Computed values

* a-HfO₂ (6.7 OH/nm²), N atom (in C12H29N3Ta; bonded to C and Ta) of the adsorbed product of the step O-H* + Ta(NtBu)(NEt2)3 → O-Ta(NtBu)(NEt2)2* + HNEt2, 0.84 nm⁻² coverage: HSE06 ΔSCF on r²SCAN+rVV10 geometries (remark: not checked against measurements; one small patch, and a learned potential made the glass; the product may have lower forms) core-level N 1s binding-energy shift (relative to N bonded to C and Ta in gaseous Ta(NtBu)(NEt2)3) -0.68 eV
* clean Nb(110) surface after uptake of 13.0 I atoms/nm², 0.92 nm² surface cell: rev-vdW-DF2//r²SCAN+rVV10 (remark: a rebuilt layer, which a real surface needn't reach; r2SCAN+rVV10 missed its lab check on level shifts) work function 4.95 eV, change in work function from the unmodified surface 0.23 eV
* interstitial Ge in amorphous TiB₂, initial guess: largest voids, structure relaxed, mean across sites: r2SCAN meta-GGA (remark: a learned potential made the glass) Bader charge of Ge (at rest) -0.10 e, Bader volume of Ge (at rest) 15.2 Å³, magnetic moment of Ge (at rest) 0 μB, distance from Ge to its nearest atom (at rest) 2.06 Å
* Si₃H₈* → SiH₃SiH₂SiH₂* + H* step on a NiSi(111) slab with Ni/Si termination and 1.9 acac per nm² already adsorbed, 1.54 nm² cell, acac: acetylacetonate: harmonic transition-state theory on RPBE//rev-vdW-DF2 log10 of the backward rate constant in s⁻¹ (300 °C, per site at unit coverages) 2.4, log10 of the reaction probability per collision from the gas (300 °C, if the layer doesn't block it) -11.6
* amorphous indium gallium zinc oxide with an atomic ratio of In:Ga:Zn = 1:1:2, Zn atom (bonded to 5 O; to 4 O without the defect; 3.60 Å from the defect) at an O vacancy holding one H (charge -1; as H on metal; the missing O was bonded to 2 In and 2 Zn; nearest metals Zn at 1.7 Å, Zn at 2.0 Å, In at 2.1 Å, In at 2.1 Å and In at 3.1 Å): HSE06 on r²SCAN geometries (remark: such values missed their lab check; a learned potential made the glass; it may ionize in a larger cell; metals trap two of the electrons, and in HSE06 such forms are almost never as stable as charge +1) quadrupole coupling C_Q of ⁶⁷Zn -16.3 MHz
* a 3-atom Pd cluster on α-cristobalite SiO2(101) with 2.4 OSiMe3 and 2.4 OH per nm², unreacted with the surface: DFT (PBEsol) (remark: the same calculation in r2SCAN+rVV10 missed its lab check; may include a change of the surface itself; an atom lies within the surface; rests on an intact structure that is metastable against reacting with the surface; the flat form isn't level) energy of the heaped or upright form less the flat-lying form 0.24 eV
* hydroxylated bixbyite Y2O3(111), with 3.1 bridging OH per nm², etch step *Y + *OH + HF(g) + H2O(g) → *Y-F + H2O(g) + H2O(g) (HF turning OH into H2O, with H2O as the proton's relay), 1.94 nm² surface cell: rev-vdW-DF2//r²SCAN+rVV10 (remark: not checked against measurements; a lower path may exist) activation barrier (from the adsorbed state) 0.44 eV, transition-state energy (relative to the separated reactants) -0.97 eV, reverse barrier (from the adsorbed products) 1.31 eV
* w-aluminum nitride, Al-site Y neighboring an Al vacancy defect, charge -2, spin 1/2, about Cs symmetry, nucleus: N with 3 Al at 1.86 Å, with the most spin: HSE06 hybrid DFT principal ¹⁴N hyperfine value (smallest in size) -11.0 MHz, principal ¹⁴N hyperfine value (middle in size) -11.0 MHz, principal ¹⁴N hyperfine value (largest in size) 98.8 MHz, core-polarization part of the isotropic ¹⁴N hyperfine coupling -36.5 MHz
* AbbA BccB-stacked GaSe-type Ga₂SeTe bilayer, upper layer Se-Ga-Ga-Te and lower layer Te-Ga-Ga-Se from the bottom, atomic planes listed from the bottom, A/B/C for anions and a/b/c for cations: rev-vdW-DF2 (remark: not checked against measurements) valence band maximum relative to the vacuum above -5.163 eV, conduction band minimum relative to the vacuum above -4.230 eV
* a-Ga-Zn-O (cation ratio Ga:Zn = 1:2), O atom (bonded to 1 Ga and 3 Zn; 2.73 Å from the defect) at an O vacancy holding one H (charge +1; as H on metal; the missing O was bonded to 1 Ga and 3 Zn; nearest metals Ga at 1.9 Å, Zn at 2.0 Å, Zn at 2.5 Å, Zn at 2.6 Å and Zn at 3.5 Å): r2SCAN meta-GGA (remark: not checked against measurements; a learned potential made the glass; without the cell's charged background, about 0.2 eV higher per unit of positive charge; with the core hole its sign may differ) initial-state O 1s binding-energy shift (relative to its element's mean in the defect-free film) 0.12 eV, initial-state O 1s binding-energy shift (relative to the same atom without the defect) -0.07 eV
* germanium-I, S on a lattice site neighboring a monovacancy, at the measured lattice, charge +1, spin 1/2, about Cs symmetry, nucleus: Ge with 4 Ge at 2.44 to 2.47 Å, 4.19 Å from the atom with the most spin, mean of 2 alike: HSE06 hybrid DFT (remark: probably depends on the cell's size; sensitive to the k-mesh) net spin on the atom (in its Voronoi cell) 0.038 electrons, net s spin on the atom (in its PAW sphere) 0.002 electrons, net p spin on the atom (in its PAW sphere) 0.021 electrons, net d spin on the atom (in its PAW sphere) 0.001 electrons
* additional O atom in a-Hf₄₁Si₁₁N₄₈, single model, ground-state site, Hf neighbours (2.13, 2.18, 2.21, 2.34, 2.35 Å), ZPE not included: RPBE on rescaled r²SCAN geometries (remark: not checked against measurements; a learned potential made the glass) solution energy at the most stable site (per atom, from triplet O2 gas) -3.77 eV
* niobium phosphide (I4₁md, #109), suspended (112)-oriented film, 1.09 nm in thickness,, asymmetric slab of 10 atomic layers, ordered F adlayer (3.4 atoms/nm²) on the Nb-terminated top surface: RPBE on rescaled r²SCAN geometries (remark: functionals differ widely on its moments) largest atomic magnetic moment 0.19 μB, lowest atomic magnetic moment (negative if opposed to the largest) -0.01 μB, net sum of the atomic magnetic moments (per 21-atom cell) 0.26 μB
* dimerized Si(100)-(2×1) with one terminal Si-H bond per dimer atom, etch step (*Si)2(*SiH)SiBr + Br2(g) → (*Si)2SiBr2 + *SiHBr (Br2 breaking the Si-Si dimer bond), 1.18 nm² surface cell: r²SCAN+rVV10 (remark: so low a frequency is only rough) lower bound on the transition state's imaginary frequency 60 cm-1
* platinum dialuminide (Fm-3m, #225), Ag diffusing by the vacancy mechanism, Al sublattice, paired with V_Al, rich limits at the elemental references or the onset of spontaneous vacancy formation, other compounds not considered: RPBE on r²SCAN geometries (remark: the same calculation in r2SCAN missed its lab check; diffusion in real samples may be far faster) activation energy of diffusion with equilibrium vacancies (Pt-rich) 1.64 eV, activation energy of diffusion with equilibrium vacancies (Al-rich) 2.96 eV
* amorphous indium gallium zinc oxide with an atomic ratio of In:Ga:Zn = 10:1:1, In atom (with a share of the trapped electrons; neighbours O at 2.19, 2.19, 2.20 and 2.24 Å; nearest metal In at 3.01 Å; 2.76 Å from the defect) at interstitial H (charge -1; as a hydroxyl; nearest metals Ga at 2.7 Å, Zn at 2.7 Å, In at 2.8 Å, In at 3.0 Å and In at 3.2 Å): LAK on r²SCAN geometries (remark: such values missed their lab check, which had only other elements; a learned potential made the glass; it may ionize in a larger cell; metals trap two of the electrons, and in HSE06 such forms are almost never as stable as charge +1; includes a lasting rearrangement of the glass) quadrupole coupling C_Q of ¹¹⁵In -192 MHz, field-gradient asymmetry η 0.50
* amorphous InGaZnO4 of low density (4.75 g/cm³), O atom (neighbours Zn at 1.92 Å (which has 4 O), In at 2.12 Å (4 O), In at 2.31 Å (4 O), In at 2.32 Å (6 O); 3.49 Å from the defect) at an O vacancy holding one H (charge 0; as H on metal; the missing O was bonded to 3 In; nearest metals In at 2.3 Å, In at 2.3 Å, In at 3.0 Å, Zn at 3.2 Å and Ga at 3.2 Å): HSE06 on r²SCAN geometries (remark: not checked against measurements; a learned potential made the glass; this form is never the stable one in HSE06) isotropic ¹⁷O hyperfine coupling -114 MHz, principal ¹⁷O hyperfine value (smallest in size) -96.0 MHz, principal ¹⁷O hyperfine value (middle in size) -97.0 MHz, principal ¹⁷O hyperfine value (largest in size) -148 MHz
* the reaction SiH3CH3* → CH3* + SiH3* on Si-terminated CoSi2(111) precovered with 1.3 iPr-amd per nm², 1.49 nm² cell, iPr-amd: N,N'-diisopropylacetamidinate: RPBE//rev-vdW-DF2 (remark: not checked against measurements) reaction energy (each species adsorbed separately) 0.17 eV
* H-terminated diamond(111), with one H on each top C atom, ordered monolayer of the alkyne C10H18 (C-H* + R-C≡CH → C-CH=CHR*, R = octyl), packing density 4.56 molecules/nm², 1 per supercell: optB88-vdW on rev-vdW-DF2 geometries (remark: this kind of calculation missed its lab check; such changes were mostly too negative) change in work function on coating (the step in the vacuum level, with no band bending) -0.47 eV
* As2Se3 (C2/m), interstitial Si, with the pure elements as reservoirs: HSE06 hybrid DFT (remark: a lower state may be missing; not checked against measurements) formation energy with Fermi level at valence band top (charge 0) 0.65 eV
* clean (10-10)-oriented GaN surface, C atom (bonded to 3 H and Al; one of 2 alike) of intact adsorbed AlMe2(OiPr), 1.01 nm⁻² coverage: HSE06 ΔSCF on r²SCAN+rVV10 geometries (remark: not checked against measurements; at best metastable, as a reacted form is lower) core-level C 1s binding-energy shift (relative to C bonded to 3 H and Al in gaseous AlMe2(OiPr)) -1.83 eV
* thermal ALD of Ti5Si3 on Si/Ti-terminated Ti5Si3(0001) from TiF4, then SiH2I2, doses: 10 Pa for 2 s then 100 Pa for 10 s, with 5 s purges: a mean-field microkinetic model on r²SCAN+rVV10//rev-vdW-DF2 (worse than guessing on published processes) (remark: this model missed its lab check; some by-products' volatility is assumed; self-limited growth, off the film's composition; the outcome rests on a by-product's vapour pressure, which is very unsure) net Si growth per cycle (400 °C) 7.1 atoms/nm², net Ti growth per cycle (400 °C) 3.5 atoms/nm²
* the reaction CHCHCCH(O)CH2CH2CC* + O* → CHCHCCH(O)CH2CHCC* + OH* on Rh(100): harmonic transition-state theory on rev-vdW-DF2 (remark: this method missed its lab check on barriers) log10 of the forward rate constant in s⁻¹ (200 °C, per site at unit coverages) 1.1, log10 of the forward rate constant in s⁻¹ (300 °C, per site at unit coverages) 3.1, log10 of the forward rate constant in s⁻¹ (400 °C, per site at unit coverages) 4.6, log10 of the backward rate constant in s⁻¹ (300 °C, per site at unit coverages) 8.2
* the gas-phase abstraction Al(C2H5)3 + CF3 → Al(C2H4)(C2H5)2 + CHF3: transition-state theory with Eckart tunneling on r²SCAN-D4//ωB97X-D3(BJ) log10 of the rate constant in cm³ molecule⁻¹ s⁻¹ (100 °C, high-pressure limit) -14.5, log10 of the rate constant in cm³ molecule⁻¹ s⁻¹ (200 °C, high-pressure limit) -14.5, log10 of the rate constant in cm³ molecule⁻¹ s⁻¹ (300 °C, high-pressure limit) -14.5, log10 of the rate constant in cm³ molecule⁻¹ s⁻¹ (400 °C, high-pressure limit) -14.4
* TiN (Fm-3m), adsorbed atomic N on the (100) surface, unreconstructed, with the step along [010], on the vicinal (501) surface with terraces 10.5 Å wide, one N per 8.4 Å of step, with N at the step, bonded to 1 N of the terrace, 1 Ti of the step's foot and 1 Ti of the terrace: DFT (PBEsol) height above the unrelaxed step edge -0.93 Å, offset from the unrelaxed step edge towards the lower terrace 3.70 Å, shortest N-N distance 1.38 Å
* β-gallium oxide (C2/m, #12), Ga-site Al neighboring Ga-site Fe, charge 0, spin 5/2, on the Ga site with 6 O at a mean 2.00 Å and the Ga site with 6 O at a mean 2.00 Å, about C1 symmetry, nucleus: Al with 6 O at 1.89 to 2.00 Å, part of the defect, 3.03 Å from the atom with the most spin: HSE06 hybrid DFT quadrupole coupling eQVzz/h of ²⁷Al 2.33 MHz, field-gradient asymmetry η 0.13, net spin on the atom (in its Voronoi cell) 0.002 electrons, net s spin on the atom (in its PAW sphere) 0.001 electrons, net p spin on the atom (in its PAW sphere) 0.001 electrons
* lone cadmium atom on a free-standing one-layer InSe membrane with one missing Se atom in the top face: RPBE on r²SCAN+rVV10 geometries (remark: the same calculation in r2SCAN+rVV10 missed its lab check; a lower state that displaces an atom of the sheet isn't counted) binding energy (at its deepest site, against the free atom, positive if bound) -0.08 eV, energy relative to an adatom on the pristine sheet (at its deepest site) -0.10 eV
* Al2O3 on Ge(001), Ge dangling bond (backed by three Ge) with added F (charge 0; 0.1 Å into the amorphous Al2O3 from the interface; nearest its centre are F at 1.0 Å, Ge at 1.0 Å and O at 2.0 Å) in a stack: PBEsol on HSE06 geometries (remark: atoms' shifts narrowly missed their lab check; one small model of the interface; includes a wider rearrangement of the stack) initial-state Ge 2p binding-energy shift caused by the defect (one atom 4.1 Å from the defect's centre) 0.05 eV, initial-state O 1s binding-energy shift caused by the defect (one atom 4.2 Å from the defect's centre) -0.05 eV, initial-state Ge 2p binding-energy shift caused by the defect (one atom 4.2 Å from the defect's centre) -0.16 eV, initial-state O 1s binding-energy shift caused by the defect (one atom 4.4 Å from the defect's centre, the lower in value of 2 sorts there) -0.41 eV, initial-state O 1s binding-energy shift caused by the defect (one atom 4.4 Å from the defect's centre, the higher in value of 2 sorts there) 0.01 eV, initial-state Ge 2p binding-energy shift caused by the defect (one atom 4.4 Å from the defect's centre) 0.09 eV
* a-In-Ga-O (cation ratio In:Ga = 3:1), O atom (bonded to 3 In and 1 Ga at 1.97 to 2.34 Å), quenched sample no. 8, free of defects: r²SCAN with semicore states (remark: such values missed their lab check; a learned potential made the glass; the sign means little, as η is near 1) quadrupole coupling C_Q of ¹⁷O 2.02 MHz
* β-ZrF₄ (-111) facet, ligand transfer F* + SiCl3(CH3) → Cl* + SiFCl2(CH3), which hands Cl to a top Zr atom (originally bonded to 6 F), 1.80 nm² surface cell: rev-vdW-DF2//r²SCAN+rVV10 (remark: r2SCAN+rVV10 missed its lab check on barriers) activation barrier (from the adsorbed state) 0.94 eV, transition-state energy (relative to the separated reactants) 0.49 eV, reverse barrier (from the adsorbed products) 1.15 eV, overall barrier (largest rise from any state to a later one, desorption included) 0.94 eV
* fivefold-coordinated site on the α-AlF₃ (01-12) surface, reaction Al* + 3 F* + 2 Hacnac(g) → Al vacancy + AlF(acnac)2(g) + 2 HF(g) (acnac = 4-iminopent-2-en-2-olate) at a top Al atom (originally bonded to 5 F), 1.92 nm² surface cell: RPBE//r²SCAN+rVV10 (remark: r2SCAN+rVV10 missed its lab check on which materials etch) overall reaction energy per atom removed 2.93 eV
* interstitial H in the HfSiO₄/Si(001) interface region, 0.2 Å inside a-HfSiO₄, from interface 2, the lower Si(001)/a-HfSiO₄ interface, bonded to 1 O in the +1 charge state and to 1 Si in the -1 state: TASK (remark: one site in one model; its depth differs with its charge; the same calculation in HSE06 missed its lab check) effective correlation energy U (charge 0) 0.24 eV